Relaxed structures from a DFT study of interstitial O near the interface of amorphous Al2O3 on amorphous InGaZn4O7

They can include metastable forms and reference structures, such as a clean host or a free molecule. Learned potentials proposed many of the starting structures, and made any amorphous part.

A periodic cell (Al52Ga11In11O156Zn44, charge -1, net moment 1 μB), relaxed in HSE06:
274
Lattice="11 0 0 0 11 0 0 0 25.5228" pbc="T T T"
Al 3.637 1.364 0.022
Zn 3.583 4.411 0.041
Zn 0.568 1.348 0.185
O 5.53 3.899 0.175
O 8.572 7.77 0.177
Al 10.706 4.6 0.332
Zn 2.249 6.992 0.366
Zn 10.53 7.917 0.426
Zn 5.099 8.649 0.369
Ga 6.666 0.515 0.505
O 7.027 9.748 0.572
In 7.588 5.84 0.667
O 3.214 8.855 0.773
Zn 8.629 2.315 1.433
O 3.001 5.627 1.425
O 6.017 7.214 1.427
O 3.956 1.878 1.686
O 10.439 1.562 1.825
O 6.878 1.377 2.113
O 7.767 4.001 2.062
O 10.874 4.49 2.114
O 0.868 7.611 2.089
In 7.747 8.466 2.108
In 5.713 3.205 2.27
Zn 4.463 6.535 2.382
Zn 1.365 5.715 2.568
O 8.669 6.604 2.56
Zn 2.357 8.921 2.608
Zn 10.726 10.901 2.809
O 9.524 9.373 2.945
Ga 3.041 0.969 3.03
O 1.675 10.703 2.976
Zn 0.328 2.804 3.149
O 4.85 4.88 3.311
Zn 10.466 7.691 3.52
In 8.919 4.833 3.647
O 3.776 7.92 3.615
O 6.938 9.586 3.63
O 4.391 0.027 3.822
O 2.17 2.458 3.785
Zn 6.293 0.654 3.855
O 5.55 2.552 4.356
O 1.94 5.469 4.444
Zn 5.271 8.94 4.438
In 3.412 3.866 4.645
Ga 8.616 10.008 4.591
O 10.182 3.391 4.675
O 10.239 0.161 4.783
Zn 5.723 5.714 4.845
O 0.876 8.356 4.851
O 9.942 6.29 5.026
Zn 2.576 7.329 5.067
O 7.552 5.025 5.281
Zn 0.914 10.279 5.307
O 7.647 0.421 5.362
O 6.298 7.37 5.563
Zn 4.219 0.473 5.705
In 0.361 4.826 5.73
O 8.884 8.609 5.76
Zn 9.38 1.561 5.93
Ga 8.068 6.856 5.912
O 4.625 4.626 6.094
O 2.373 0.221 6.178
In 6.419 3.213 6.201
O 5.042 9.748 6.183
O 1.784 3.597 6.649
In 10.686 7.887 6.59
O 3.2 7.747 6.839
Zn 6.582 10.816 6.905
O 5.331 1.461 6.995
Zn 1.498 1.669 7.003
O 8.156 2.463 7.164
Zn 5.286 8.156 7.253
O 0.515 6.136 7.432
O 0.674 9.489 7.383
Zn 2.736 9.603 7.444
O 10.668 1.496 7.557
O 8.697 6.894 7.719
Zn 4.668 5.121 7.983
O 6.237 4.048 8.208
Zn 2.3 6.772 8.214
O 6.674 9.629 8.423
Ga 1.951 3.833 8.517
O 5.567 6.765 8.543
Zn 4.233 1.191 8.577
Zn 9.688 2.854 8.58
Zn 10.966 10.835 8.569
O 2.517 2.093 8.793
Zn 6.989 2.392 8.855
Zn 7.285 5.605 8.89
O 3.791 10.311 8.922
Zn 10.237 5.698 9.006
O 3.082 5.13 9.075
In 8.228 8.493 9.104
O 0.389 3.981 9.447
O 8.777 4.45 9.411
O 9.432 10.097 9.601
O 2.295 7.726 9.827
O 5.67 1.393 9.931
O 8.565 2.016 10.1
Zn 5.643 10.235 10.107
O 1.09 10.921 10.151
O 10.431 7.12 10.29
O 7.495 7.068 10.396
Zn 5.476 7.266 10.418
In 2.779 9.581 10.672
Ga 8.526 0.324 10.79
In 2.084 1.65 10.856
Ga 1.084 7.214 11.083
Ga 8.423 3.658 11.194
O 4.7 8.835 11.24
Zn 10.706 9.78 11.23
O 3.622 3.145 11.273
Zn 3.456 5.057 11.285
O 7.165 10.307 11.33
Ga 5.352 2.462 11.418
O 6.595 3.877 11.4
Zn 0.386 4.37 11.451
Zn 8.919 6.967 11.736
O 3.246 0.251 11.84
O 9.602 4.946 11.927
O 4.913 6.132 11.958
O 1.163 8.785 12.018
O 9.809 0.257 12.102
O 0.711 2.578 12.111
O 1.698 5.738 12.056
O 9.378 8.666 12.617
O 8.558 2.541 12.841
Zn 6.443 5.314 12.814
O 5.372 1.601 13.042
Ga 10.237 1.769 12.951
Zn 4.646 7.838 13.013
Zn 7.704 9.596 13.053
Al 3.974 0.522 13.385
O 7.954 6.369 13.559
Zn 10.982 8.713 13.698
Zn 9.761 5.562 13.835
O 2.912 7.524 13.896
Zn 1.665 2.762 14.118
Al 1.929 5.982 14.087
O 6.254 8.354 14.104
Zn 4.58 2.988 14.257
O 0.682 4.484 14.294
O 3.007 4.452 14.267
O 4.177 9.999 14.322
O 3.099 1.603 14.389
O 6.364 4.118 14.435
O 0.217 6.891 14.374
Ga 7.925 3.088 14.511
O 0.025 1.583 14.559
O 1.221 9.833 14.746
O 7.219 10.589 14.67
O 9.385 4.061 14.925
Al 2.783 8.972 14.904
Al 7.516 7.391 14.971
Al 5.733 9.79 15.26
Al 0.368 0.181 15.551
O 7.882 1.899 15.928
O 8.904 8.014 15.869
Al 8.107 0.186 16.017
Al 10.804 3.91 16.002
O 9.753 10.538 15.982
Al 5.98 4.828 16.118
O 4.426 5.699 16.07
O 1.968 6.06 16.056
O 4.685 3.249 16.228
Al 3.073 4.427 16.191
O 6.85 6.414 16.246
Al 0.365 6.776 16.174
O 1.569 3.319 16.299
O 5.358 0.194 16.58
O 3.144 8.518 16.555
O 6.194 8.878 16.719
O 10.282 5.576 16.785
Al 9.747 9.052 16.954
O 0.98 0.609 17.057
O 7.462 4.21 17.061
O 0.368 8.312 17.058
Al 4.927 1.791 17.189
O 9.992 3.033 17.296
Al 3.509 6.513 17.405
Al 1.674 2.071 17.544
Al 8.086 2.611 17.588
Al 8.686 5.385 17.599
Al 6.453 7.457 17.797
Al 1.954 8.739 17.828
O 7.747 10.907 17.759
O 3.342 1.582 17.981
O 3.14 4.746 17.982
Al 6.075 10.213 17.976
O 6.256 2.348 18.281
O 5.028 6.615 18.466
O 7.814 6.594 18.588
O 2.425 7.256 18.615
O 9.561 9.453 18.69
O 2.225 10.086 18.879
O 8.913 1.873 19.048
O 1.189 2.946 18.999
Al 10.297 3.109 19.106
O 6.074 8.832 19.131
Al 8.963 0.122 19.232
O 9.192 4.568 19.18
O 5.097 0.127 19.328
Al 3.341 0.385 19.277
Al 2.557 4.198 19.522
Al 5.784 3.121 19.765
O 6.468 4.719 20.095
O 1.169 5.321 20.078
Al 5.209 5.958 20.087
Al 10.046 8.522 20.085
O 3.992 3.12 20.151
Al 8.195 5.65 20.174
O 0.769 8.43 20.202
O 10.718 0.258 20.313
Al 2.055 6.987 20.331
O 9.36 7.02 20.486
Al 1.213 10.168 20.461
Al 5.093 8.655 20.583
O 7.799 10.848 20.581
O 3.595 5.594 20.653
Al 6.133 0.346 20.827
O 2.491 0.435 20.835
O 10.567 3.047 20.96
O 3.361 8.344 20.985
O 5.943 2.061 21.177
O 5.883 7.164 21.217
Al 0.594 4.389 21.426
Al 10.775 1.45 21.682
O 9.546 9.206 21.666
O 5.345 10.007 21.67
Al 4.304 2.631 21.876
O 8.387 5.578 22.047
O 2.204 3.789 22.053
O 1.866 6.658 22.143
Al 9.05 7.322 22.203
Al 8.442 10.516 22.246
O 0.987 10.086 22.405
Al 3.303 5.348 22.513
Al 2.378 0.337 22.618
O 9.268 1.156 22.553
Al 3.011 8.078 22.749
O 3.992 1.163 22.814
O 4.738 4.089 22.838
O 1.094 1.638 22.947
O 6.88 0.324 23.045
O 10.805 4.837 22.966
O 7.656 7.951 23.024
Al 6 7.227 23.095
O 4.237 6.833 23.179
Al 8.977 4.606 23.348
O 10.46 7.508 23.286
O 7.578 3.398 23.412
Al 10.644 9.321 23.384
Al 5.107 10.58 23.391
O 3.3 9.849 23.49
Al 7.925 1.678 23.566
Al 0.846 6.374 23.653
Al 1.662 3.287 23.771
O 8.999 9.96 23.911
Al 6.064 4.231 24.016
O 2.296 5.111 24.093
O 5.779 8.875 24.098
O 6.557 5.892 24.231
O 1.961 7.883 24.216
Al 7.721 8.911 24.557
O 3.029 2.76 24.766
Al 2.141 9.582 24.993
O 5.068 0.419 25.097
O 0.408 3.179 25.097
O 9.093 4.76 25.129
O 0.322 9.543 25.099
O 8.037 1.5 25.289
O 0.363 6.166 25.42
O 2.192 0.34 25.453

A periodic cell (Al52Ga11In11O156Zn44, charge -1, net moment 1 μB), relaxed in HSE06:
274
Lattice="11 0 0 0 11 0 0 0 25.5228" pbc="T T T"
Al 3.626 1.367 0.012
Zn 3.584 4.412 0.045
Zn 0.558 1.355 0.183
O 5.526 3.89 0.174
O 8.57 7.777 0.174
Al 10.69 4.612 0.337
Zn 2.244 6.986 0.353
Zn 10.524 7.921 0.437
Zn 5.093 8.647 0.365
Ga 6.656 0.512 0.5
O 7.018 9.745 0.567
In 7.582 5.841 0.661
O 3.206 8.857 0.764
Zn 8.624 2.303 1.435
O 2.996 5.631 1.422
O 6.009 7.213 1.421
O 3.956 1.866 1.678
O 10.435 1.555 1.825
O 6.88 1.365 2.108
O 7.764 3.994 2.051
O 10.864 4.497 2.118
O 0.865 7.609 2.085
In 7.742 8.464 2.104
In 5.712 3.194 2.272
Zn 4.465 6.524 2.383
O 8.656 6.596 2.545
Zn 1.365 5.713 2.567
Zn 2.36 8.916 2.602
Zn 10.729 10.894 2.81
O 9.524 9.364 2.944
Ga 3.046 0.963 3.028
O 1.678 10.697 2.971
Zn 0.326 2.799 3.143
O 4.835 4.863 3.31
Zn 10.464 7.683 3.516
In 8.914 4.826 3.634
O 3.779 7.917 3.607
O 6.942 9.579 3.633
O 4.394 0.02 3.823
O 2.17 2.454 3.769
Zn 6.303 0.645 3.857
O 5.589 2.534 4.348
O 1.933 5.47 4.444
Zn 5.277 8.924 4.44
Ga 8.622 9.995 4.593
O 10.173 3.38 4.663
In 3.39 3.86 4.664
O 10.249 0.147 4.782
Zn 5.723 5.689 4.839
O 0.873 8.351 4.844
O 9.932 6.287 5.009
Zn 2.575 7.329 5.056
O 7.557 5.011 5.276
Zn 0.926 10.271 5.304
O 7.663 0.41 5.367
O 6.295 7.348 5.558
Zn 4.235 0.452 5.709
In 0.347 4.814 5.718
O 8.876 8.6 5.772
Zn 9.391 1.544 5.931
Ga 8.065 6.839 5.913
O 4.644 4.591 6.087
O 2.388 0.201 6.18
In 6.437 3.197 6.194
O 5.072 9.733 6.186
O 1.765 3.554 6.605
In 10.685 7.886 6.581
O 3.208 7.763 6.817
Zn 6.602 10.797 6.909
O 5.351 1.446 6.991
Zn 1.498 1.639 7.003
O 8.18 2.458 7.166
Zn 5.279 8.128 7.249
O 0.492 6.127 7.408
O 0.677 9.482 7.379
Zn 2.739 9.595 7.455
O 10.673 1.465 7.566
O 8.682 6.87 7.727
Zn 4.688 5.088 7.992
O 6.266 4.032 8.207
Zn 2.306 6.758 8.175
O 6.69 9.628 8.44
Ga 1.96 3.819 8.478
Zn 4.258 1.18 8.572
Zn 9.713 2.837 8.587
O 5.584 6.752 8.554
Zn 10.97 10.81 8.582
O 2.541 2.085 8.791
Zn 7.02 2.373 8.845
O 3.058 5.137 8.928
Zn 7.3 5.587 8.897
O 3.81 10.303 8.926
Zn 10.245 5.683 8.983
In 8.211 8.46 9.12
O 0.396 3.952 9.422
O 8.795 4.433 9.431
O 9.44 10.057 9.618
O 2.284 7.745 9.778
O 5.699 1.382 9.922
O 8.587 1.993 10.116
Zn 5.654 10.199 10.113
O 1.105 10.914 10.16
O 10.46 7.069 10.304
O 7.499 7.035 10.429
Zn 5.44 7.177 10.44
In 2.795 9.563 10.667
Ga 8.539 0.296 10.797
In 2.123 1.64 10.847
Ga 1.13 7.185 11.059
Ga 8.459 3.636 11.201
O 4.709 8.786 11.243
Zn 10.729 9.758 11.229
O 3.67 3.119 11.322
Ga 5.405 2.439 11.412
O 6.638 3.861 11.436
Zn 0.41 4.364 11.403
O 7.168 10.299 11.355
Zn 8.96 6.942 11.737
O 3.288 0.232 11.823
Zn 3.498 4.906 11.949
O 9.634 4.919 11.955
O 1.182 8.755 12.008
O 9.83 0.237 12.106
O 0.763 2.584 12.104
O 1.681 5.739 12.108
O 4.973 6.117 12.072
O 9.39 8.647 12.627
Zn 6.537 5.304 12.842
Ga 10.303 1.748 12.934
O 8.628 2.539 12.874
O 5.458 1.551 13.026
Zn 4.684 7.852 13.044
Zn 7.729 9.588 13.069
Al 4.039 0.496 13.356
O 8.025 6.346 13.604
Zn 0.007 8.685 13.683
Zn 9.805 5.503 13.86
O 2.929 7.524 13.906
Zn 1.737 2.746 14.144
Al 1.92 6.007 14.114
O 3.076 4.504 14.153
O 6.298 8.327 14.153
Zn 4.691 2.928 14.262
O 0.691 4.473 14.314
O 4.214 9.975 14.308
O 3.194 1.602 14.358
O 0.225 6.88 14.411
O 0.1 1.552 14.534
Ga 7.995 3.068 14.537
O 6.43 4.094 14.462
O 1.236 9.805 14.731
O 7.232 10.589 14.693
Al 2.804 8.971 14.906
O 9.426 4.041 15.036
Al 7.577 7.376 14.998
Al 5.753 9.777 15.278
Al 0.408 0.159 15.544
O 8.944 8.021 15.896
Al 8.138 0.181 16.027
O 7.924 1.896 15.965
Al 10.928 3.93 16.016
O 9.777 10.549 16.002
Al 6.02 4.807 16.133
O 4.496 5.726 16.081
O 1.995 6.051 16.055
O 1.738 3.323 16.215
O 4.716 3.256 16.216
Al 3.164 4.437 16.183
Al 0.382 6.769 16.211
O 6.997 6.352 16.303
O 5.309 0.189 16.586
O 3.172 8.526 16.561
O 6.227 8.882 16.746
O 10.293 5.559 16.806
O 1.086 0.535 17.027
Al 9.792 9.062 16.965
O 7.449 4.131 17.119
O 0.395 8.312 17.079
Al 4.773 1.77 17.177
O 10.576 2.852 17.329
Al 3.538 6.531 17.421
Al 1.449 2.138 17.537
Al 8.619 5.423 17.533
Al 7.771 2.466 17.665
O 7.698 0.003 17.772
Al 1.981 8.771 17.834
Al 6.479 7.494 17.856
O 3.234 1.631 17.982
O 3.189 4.775 17.983
Al 6.038 10.243 17.994
O 6.098 2.318 18.318
O 5.048 6.65 18.485
O 7.816 6.602 18.625
O 2.437 7.277 18.617
O 9.526 9.477 18.682
O 8.904 1.931 18.941
O 2.217 10.093 18.915
O 1.268 2.958 19.124
Al 10.334 3.138 19.085
O 9.221 4.571 19.087
Al 8.968 0.167 19.236
O 6.088 8.869 19.155
O 5.031 0.132 19.336
Al 3.269 0.454 19.278
Al 2.574 4.209 19.514
Al 5.714 3.137 19.813
O 6.469 4.71 20.084
O 1.181 5.344 20.082
Al 8.246 5.62 20.15
Al 5.225 5.97 20.101
Al 10.026 8.525 20.07
O 3.959 3.128 20.178
O 0.748 8.448 20.207
O 10.677 0.294 20.288
Al 2.047 7.005 20.333
O 9.396 6.999 20.478
Al 1.185 10.186 20.467
Al 5.074 8.671 20.59
O 7.777 10.921 20.565
O 3.611 5.602 20.661
Al 6.09 0.364 20.824
O 2.438 0.47 20.853
O 10.521 3.066 20.954
O 3.348 8.352 20.991
O 5.896 2.068 21.204
O 5.874 7.185 21.225
Al 0.61 4.373 21.408
O 9.492 9.211 21.633
Al 10.756 1.471 21.683
O 5.331 10.019 21.676
Al 4.234 2.648 21.908
O 8.398 5.562 22.023
O 2.217 3.784 22.07
O 1.866 6.664 22.144
Al 9.042 7.32 22.186
Al 8.418 10.534 22.231
O 0.935 10.12 22.402
O 9.251 1.165 22.548
Al 3.302 5.361 22.52
Al 2.341 0.353 22.634
O 3.955 1.168 22.838
Al 3.004 8.081 22.754
O 4.727 4.099 22.852
O 6.865 0.329 23.047
O 1.061 1.665 22.958
O 10.821 4.826 22.959
O 7.654 7.93 23.033
Al 5.992 7.23 23.1
O 4.23 6.842 23.19
Al 8.984 4.599 23.335
O 10.452 7.518 23.264
O 7.574 3.402 23.409
Al 10.622 9.327 23.391
Al 5.088 10.585 23.395
O 3.274 9.851 23.482
Al 7.91 1.683 23.566
Al 0.834 6.38 23.645
Al 1.637 3.312 23.785
O 8.981 9.964 23.894
Al 6.061 4.23 24.018
O 2.288 5.126 24.1
O 5.771 8.88 24.091
O 6.546 5.891 24.232
O 1.942 7.89 24.213
Al 7.714 8.909 24.552
O 3.006 2.771 24.775
Al 2.126 9.582 24.994
O 5.056 0.416 25.095
O 0.392 3.19 25.112
O 9.087 4.769 25.114
O 0.305 9.548 25.1
O 8.028 1.498 25.286
O 2.178 0.344 25.434
O 0.348 6.174 25.413
